Compound  Case  Theory  Remark  Result
freestanding (112)-oriented tetragonal Hf₀.₅Zr₀.₅O₂ (P42/nmc) thin film with a thickness of 8 cation layers  cations ordered in alternating Hf and Zr planes, 3 HF added to each face of the 37 Å² surface cell, Miller indices for a 3.6 × 3.6 × 5.2 Å cell  one-shot HSE06 on r2SCAN+rVV10 orbitals and geometries  not checked against measurements; it may have no barrier to the lower form; only metastable  surface energy σ (mean of both faces, relative to the crystal and free HF at 0 K) -0.94 J m⁻²; E_form from bulk monoclinic P21/c and free molecular HF at 0 K -143.4 meV per cation
free-standing (001) slab of polar orthorhombic (Pca21) HfO₂ with 6 cation layers  biaxially strained by +1.5%, positive and negative faces capped with OH⁻ and H⁺ respectively, 1 of each per 27 Å² cell, polar axis [001]  HSE06 on r2SCAN+rVV10 geometries  not checked against measurements  surface energy σ (mean of both faces, relative to the equally strained crystal and free H2O at 0 K) 1.26 J m⁻²; energy relative to the bulk monoclinic (P21/c) phase without strain and free H2O at 0 K 446.4 meV per cation; energy of the corresponding bulk at the same strain with respect to unstrained monoclinic (P21/c) bulk 92.4 meV per cation
freestanding anatase-phase (I41/amd) TiO₂ nanosheet with (110) faces and 8 cation layers  without adsorbed species  r2SCAN+rVV10  not checked against measurements  surface energy σ (mean of both faces) 1.50 J m⁻²; magnitude of the vacuum potential step across the slab 0.00 eV
free-standing wurtzite (P6_3mc) AlN(10-10) slab with 2 cation layers  without adsorbed species  LDA on r2SCAN+rVV10 geometries  not checked against measurements; it may have no barrier to the lower form; only metastable  surface energy σ (mean of both faces) 2.31 J m⁻²; energy difference ΔE relative to the bulk P63mc wurtzite polymorph 1112.5 meV per cation; magnitude of the vacuum potential step across the slab 0.00 eV